First-principles data

Task: estimate the transition-state theory on CCSD(T)//PBE0-D3(BJ) result for the gas-phase reaction MoCpEt(CO)3 → MoCpH(CO)3 + C2H4 (remark: not checked against measurements).
Answer: log10 of the HPL rate constant k∞ in s⁻¹ at 200 °C -8.9, log10 of the HPL rate constant k∞ in s⁻¹ at 300 °C -4.9 and log10 of the HPL rate constant k∞ in s⁻¹ at 400 °C -2.1

Q: What does transition-state theory on ωB97M-V//PBE0-D3(BJ) give for the gas-phase reaction NiHF → Ni + HF (remark: not checked against measurements)?
A: The log10 of the HPL rate constant k∞ in s⁻¹ at 200 °C is -8.9, the log10 of the HPL rate constant k∞ in s⁻¹ at 300 °C is -5.0 and the log10 of the HPL rate constant k∞ in s⁻¹ at 400 °C is -2.3.

Task: estimate the transition-state theory on PBE0-D3(BJ) result for the gas-phase reaction Nb(OiPr)5 → Nb(OH)(OiPr)4 + propene (remark: not checked against measurements).
Answer: log10 of the HPL rate constant k∞ in s⁻¹ at 200 °C -11.8, log10 of the HPL rate constant k∞ in s⁻¹ at 300 °C -7.4 and log10 of the HPL rate constant k∞ in s⁻¹ at 400 °C -4.3

Q: What does transition-state theory on ωB97M-V//PBE0-D3(BJ) give for the gas-phase reaction Ta(NtBu)(OtBu)3 → Ta(NtBu)(OH)(OtBu)2 + Me2C=CH2 (remark: not checked against measurements)?
A: The log10 of the HPL rate constant k∞ in s⁻¹ at 200 °C is -12.1, the log10 of the HPL rate constant k∞ in s⁻¹ at 300 °C is -7.5 and the log10 of the HPL rate constant k∞ in s⁻¹ at 400 °C is -4.2.

Task: estimate the transition-state theory on CCSD(T)//PBE0-D3(BJ) result for the gas-phase reaction AsH2(iPr) → AsH3 + propene (remark: not checked against measurements).
Answer: log10 of the HPL rate constant k∞ in s⁻¹ at 200 °C -14.5, log10 of the HPL rate constant k∞ in s⁻¹ at 300 °C -9.6 and log10 of the HPL rate constant k∞ in s⁻¹ at 400 °C -6.1

Q: What does transition-state theory on PBE0-D3(BJ) give for the gas-phase reaction Te(OiPr)2 → TeH(OiPr) + Me2CO (remark: not checked against measurements)?
A: The log10 of the HPL rate constant k∞ in s⁻¹ at 200 °C is -5.2, the log10 of the HPL rate constant k∞ in s⁻¹ at 300 °C is -1.9 and the log10 of the HPL rate constant k∞ in s⁻¹ at 400 °C is 0.5.

Task: estimate the transition-state theory on r²SCAN-D4//PBE0-D3(BJ) result for the gas-phase reaction SiMe3(OiPr) → SiMe3(OH) + propene (remark: not checked against measurements).
Answer: log10 of the HPL rate constant k∞ in s⁻¹ at 200 °C -12.5, log10 of the HPL rate constant k∞ in s⁻¹ at 300 °C -7.9 and log10 of the HPL rate constant k∞ in s⁻¹ at 400 °C -4.6

Q: What does transition-state theory on r²SCAN-D4//PBE0-D3(BJ) give for the gas-phase reaction Hf(iPr)4 → HfH(iPr)3 + propene (remark: not checked against measurements; the saddle lies below the separated products)?
A: The log10 of the HPL rate constant k∞ in s⁻¹ at 200 °C is 0.3, the log10 of the HPL rate constant k∞ in s⁻¹ at 300 °C is 2.4 and the log10 of the HPL rate constant k∞ in s⁻¹ at 400 °C is 4.0.

Q: What does transition-state theory on CCSD(T)//PBE0-D3(BJ) give for the gas-phase reaction Se(NEtMe)2 → Se(NHMe)(NEtMe) + C2H4 (remark: not checked against measurements)?
A: The log10 of the HPL rate constant k∞ in s⁻¹ at 200 °C is -16.4, the log10 of the HPL rate constant k∞ in s⁻¹ at 300 °C is -11.2 and the log10 of the HPL rate constant k∞ in s⁻¹ at 400 °C is -7.5.

Q: What does transition-state theory on ωB97M(2)//PBE0-D3(BJ) give for the gas-phase reaction GeMe3Et → GeHMe3 + C2H4 (remark: not checked against measurements)?
A: The log10 of the HPL rate constant k∞ in s⁻¹ at 200 °C is -31.8, the log10 of the HPL rate constant k∞ in s⁻¹ at 300 °C is -23.9 and the log10 of the HPL rate constant k∞ in s⁻¹ at 400 °C is -18.4.

Task: estimate the transition-state theory on ωB97M(2)//PBE0-D3(BJ) result for the gas-phase reaction SnCl3(NHtBu) → SnCl3(NH2) + Me2C=CH2 (remark: not checked against measurements).
Answer: log10 of the HPL rate constant k∞ in s⁻¹ at 200 °C -16.3, log10 of the HPL rate constant k∞ in s⁻¹ at 300 °C -11.0 and log10 of the HPL rate constant k∞ in s⁻¹ at 400 °C -7.2

Task: estimate the transition-state theory on r²SCAN-D4//PBE0-D3(BJ) result for the gas-phase reaction SiH3(NCO) → SiH2 + HNCO (remark: not checked against measurements; the saddle lies below the separated products).
Answer: log10 of the HPL rate constant k∞ in s⁻¹ at 200 °C -21.1, log10 of the HPL rate constant k∞ in s⁻¹ at 300 °C -15.0 and log10 of the HPL rate constant k∞ in s⁻¹ at 400 °C -10.7

Task: estimate the transition-state theory on PBE0-D3(BJ) result for the gas-phase reaction SiH3(NMe2) → SiH2 + HNMe2 (remark: not checked against measurements; the saddle lies below the separated products).
Answer: log10 of the HPL rate constant k∞ in s⁻¹ at 200 °C -15.6, log10 of the HPL rate constant k∞ in s⁻¹ at 300 °C -10.5 and log10 of the HPL rate constant k∞ in s⁻¹ at 400 °C -7.0

Q: What does transition-state theory on PBE0-D3(BJ) give for the gas-phase reaction Sn(OMe)2 → SnH(OMe) + HCHO (remark: not checked against measurements; the saddle lies below the separated products)?
A: The log10 of the HPL rate constant k∞ in s⁻¹ at 200 °C is -3.3, the log10 of the HPL rate constant k∞ in s⁻¹ at 300 °C is -0.3 and the log10 of the HPL rate constant k∞ in s⁻¹ at 400 °C is 1.8.

Task: estimate the transition-state theory on ωB97M-V//PBE0-D3(BJ) result for the gas-phase reaction TeHPh → Te + C6H6 (remark: not checked against measurements; the products need a change of spin).
Answer: log10 of the HPL rate constant k∞ in s⁻¹ at 200 °C -2.7, log10 of the HPL rate constant k∞ in s⁻¹ at 300 °C 0.0 and log10 of the HPL rate constant k∞ in s⁻¹ at 400 °C 1.9

Q: What does transition-state theory on PBE0-D3(BJ) give for the gas-phase reaction P(tBu)3 → PH(tBu)2 + Me2C=CH2 (remark: not checked against measurements)?
A: The log10 of the HPL rate constant k∞ in s⁻¹ at 200 °C is -15.0, the log10 of the HPL rate constant k∞ in s⁻¹ at 300 °C is -9.9 and the log10 of the HPL rate constant k∞ in s⁻¹ at 400 °C is -6.3.

Q: What does transition-state theory on ωB97M-V give for the gas-phase reaction Zr(NMe2)3(StBu) → Zr(NMe2)3(SH) + Me2C=CH2 (remark: not checked against measurements)?
A: The log10 of the HPL rate constant k∞ in s⁻¹ at 200 °C is -11.0, the log10 of the HPL rate constant k∞ in s⁻¹ at 300 °C is -6.6 and the log10 of the HPL rate constant k∞ in s⁻¹ at 400 °C is -3.5.

Task: estimate the transition-state theory on ωB97M-V result for the gas-phase reaction Ge(OEt)2 → GeH(OEt) + MeCHO (remark: not checked against measurements; the saddle lies below the separated products).
Answer: log10 of the HPL rate constant k∞ in s⁻¹ at 200 °C -3.2, log10 of the HPL rate constant k∞ in s⁻¹ at 300 °C -0.3 and log10 of the HPL rate constant k∞ in s⁻¹ at 400 °C 1.7

Q: What does transition-state theory on r²SCAN-D4//PBE0-D3(BJ) give for the gas-phase reaction BiH2(OEt) → BiH3 + MeCHO (remark: not checked against measurements)?
A: The log10 of the HPL rate constant k∞ in s⁻¹ at 200 °C is -7.6, the log10 of the HPL rate constant k∞ in s⁻¹ at 300 °C is -3.9 and the log10 of the HPL rate constant k∞ in s⁻¹ at 400 °C is -1.3.

Q: What does transition-state theory on CCSD(T)//PBE0-D3(BJ) give for the gas-phase reaction BiH2(NiPr2) → BiH + HNiPr2 (remark: not checked against measurements; the products need a change of spin)?
A: The log10 of the HPL rate constant k∞ in s⁻¹ at 200 °C is -0.7, the log10 of the HPL rate constant k∞ in s⁻¹ at 300 °C is 1.7 and the log10 of the HPL rate constant k∞ in s⁻¹ at 400 °C is 3.4.

Task: estimate the transition-state theory on CCSD(T)//PBE0-D3(BJ) result for the gas-phase reaction BMe2(NEt2) → BHMe2 + EtN=CHMe (remark: not checked against measurements).
Answer: log10 of the HPL rate constant k∞ in s⁻¹ at 200 °C -12.7, log10 of the HPL rate constant k∞ in s⁻¹ at 300 °C -8.1 and log10 of the HPL rate constant k∞ in s⁻¹ at 400 °C -4.9

Task: estimate the transition-state theory on r²SCAN-D4//PBE0-D3(BJ) result for the gas-phase reaction Nb(NEtMe)5 → Nb(NHMe)(NEtMe)4 + C2H4 (remark: not checked against measurements).
Answer: log10 of the HPL rate constant k∞ in s⁻¹ at 200 °C -17.0, log10 of the HPL rate constant k∞ in s⁻¹ at 300 °C -11.6 and log10 of the HPL rate constant k∞ in s⁻¹ at 400 °C -7.8

Q: What does transition-state theory on r²SCAN-D4//PBE0-D3(BJ) give for the gas-phase reaction Ba(NEtMe)2 → BaH(NEtMe) + MeN=CHMe (remark: not checked against measurements; the saddle lies below the separated products)?
A: The log10 of the HPL rate constant k∞ in s⁻¹ at 200 °C is 2.1, the log10 of the HPL rate constant k∞ in s⁻¹ at 300 °C is 5.1 and the log10 of the HPL rate constant k∞ in s⁻¹ at 400 °C is 6.4.

Q: What does transition-state theory on CCSD(T)//PBE0-D3(BJ) give for the gas-phase reaction GaH2(CF3) → GaH + CHF3 (remark: not checked against measurements)?
A: The log10 of the HPL rate constant k∞ in s⁻¹ at 200 °C is -13.1, the log10 of the HPL rate constant k∞ in s⁻¹ at 300 °C is -8.4 and the log10 of the HPL rate constant k∞ in s⁻¹ at 400 °C is -5.1.